First-principles data

We ran r2SCAN on monoclinic Cu-Al compound CuAl (C2/m, #12) and found that its minimum Cu–Al interatomic distance is 2.56 Å. When monoclinic Ba-Ca-Ni compound BaCa3Ni2 (C2/m, #12) is calculated with r2SCAN+rVV10, the nearest-neighbour Ni–Ni distance is 2.29 Å, the minimum Ca–Ni interatomic distance is 2.79 Å and the minimum Ba–Ni interatomic distance is 3.09 Å. We ran r2SCAN on Ca8Cu2Zn (Cm) and found that its minimum Ca–Cu interatomic distance is 2.99 Å and its minimum Ca–Zn interatomic distance is 3.17 Å. We ran r2SCAN on Sr2CaPd2Pt7 (R-3m) and found that its minimum Pd–Pt interatomic distance is 2.69 Å, its nearest-neighbour Pt–Pt distance is 2.70 Å, its minimum Sr–Pt interatomic distance is 3.12 Å and its minimum Ca–Pd interatomic distance is 3.13 Å. We ran r2SCAN on tetragonal Co-Rh-Pt compound CoRhPt2 (P4/mmm, #123) and found that its minimum Co–Rh interatomic distance is 2.70 Å and its nearest-neighbour Pt–Pt distance is 2.70 Å. We ran r2SCAN+rVV10 on tetragonal sodium silver chloride (NaAg3Cl4) (I-42m, #121) and found that its minimum Ag–Cl interatomic distance is 2.59 Å and its minimum Na–Cl interatomic distance is 2.69 Å. When orthorhombic Sc-Co-Ir compound Sc3CoIr2 (Cmmm, #65) is calculated with r2SCAN, the minimum Sc–Co interatomic distance is 2.73 Å and the minimum Sc–Ir interatomic distance is 2.75 Å. When rhombohedral Ba-Sr-Mg compound Ba2SrMg9 (R-3m, #166) is calculated with r2SCAN, the nearest-neighbour Mg–Mg distance is 3.10 Å, the minimum Sr–Mg interatomic distance is 3.72 Å and the minimum Ba–Mg interatomic distance is 3.78 Å. When Sr2PdCu4Si3 (P-4m2) is calculated with r2SCAN, the minimum Cu–Si interatomic distance is 2.42 Å, the minimum Pd–Cu interatomic distance is 2.51 Å and the minimum Sr–Cu interatomic distance is 3.16 Å. We ran r2SCAN on orthorhombic Nd-Zn compound NdZn2 (Imma, #74) and found that its nearest-neighbour Zn–Zn distance is 2.60 Å and its minimum Nd–Zn interatomic distance is 3.10 Å. When monoclinic La-Ni-Au compound La8NiAu2 (C2/m, #12) is calculated with r2SCAN, the minimum La–Au interatomic distance is 3.03 Å and the minimum La–Ni interatomic distance is 3.03 Å. When Lu2CoGa8 (P4/mmm) is calculated with r2SCAN, the minimum Co–Ga interatomic distance is 2.44 Å, the nearest-neighbour Ga–Ga distance is 2.55 Å and the minimum Lu–Ga interatomic distance is 2.92 Å. When tetragonal thallium magnesium fluoride (Tl3Mg2F7) (I4/mmm, #139) is calculated with r2SCAN, the minimum Mg–F interatomic distance is 1.97 Å and the minimum Tl–F interatomic distance is 2.85 Å. We ran r2SCAN+U on rhombohedral magnesium aluminum vanadium oxide (MgAl4VO8) (R3m, #160) and found that its minimum Al–O interatomic distance is 1.82 Å, its minimum Mg–O interatomic distance is 1.92 Å and its minimum V–O interatomic distance is 2.05 Å. We ran r2SCAN+rVV10 on trigonal cesium potassium iodide (Cs2KI3) (P-3m1, #164) and found that its minimum K–I interatomic distance is 3.56 Å and its minimum Cs–I interatomic distance is 3.81 Å. We ran r2SCAN+rVV10 on Ba8As5Te (I-4) and found that its minimum Ba–As interatomic distance is 3.28 Å and its minimum Ba–Te interatomic distance is 3.43 Å. When monoclinic silver gold antimonide (Ag6Au5Sb) (C2/m, #12) is calculated with r2SCAN, the minimum Ag–Au interatomic distance is 2.88 Å and the minimum Au–Sb interatomic distance is 2.94 Å. When rhombohedral Y-Au-In compound YAu4In3 (R-3m, #166) is calculated with r2SCAN, the minimum Au–In interatomic distance is 2.80 Å and the minimum Y–Au interatomic distance is 3.04 Å. When monoclinic sodium thallium indium iodide (NaTl2In3I6) (C2/m, #12) is calculated with r2SCAN+rVV10, the minimum Na–I interatomic distance is 3.03 Å, the minimum In–I interatomic distance is 3.33 Å and the minimum Tl–I interatomic distance is 3.40 Å. When tetragonal strontium lead chloride (Sr3PbCl8) (I4/mmm, #139) is calculated with r2SCAN+rVV10, the minimum Pb–Cl interatomic distance is 3.01 Å and the minimum Sr–Cl interatomic distance is 3.01 Å. We ran r2SCAN on YAlCO (R-3m) and found that its minimum Al–O interatomic distance is 1.82 Å, its minimum Al–C interatomic distance is 2.11 Å, its minimum Y–O interatomic distance is 2.26 Å and its minimum Y–C interatomic distance is 2.56 Å. When rhombohedral Y-Au-Al compound Y3Au2Al7 (R-3m, #166) is calculated with r2SCAN, the minimum Au–Al interatomic distance is 2.65 Å, the nearest-neighbour Al–Al distance is 2.71 Å, the minimum Y–Al interatomic distance is 3.18 Å and the minimum Y–Au interatomic distance is 3.20 Å. We ran r2SCAN on Ca2BiIrO6 (R-3) and found that its minimum Ir–O interatomic distance is 1.98 Å, its minimum Bi–O interatomic distance is 2.32 Å and its minimum Ca–O interatomic distance is 2.32 Å. When trigonal NaTlGeF6 (P312, #149) is calculated with r2SCAN, the minimum Ge–F interatomic distance is 1.81 Å, the minimum Na–F interatomic distance is 2.29 Å and the minimum Tl–F interatomic distance is 2.80 Å.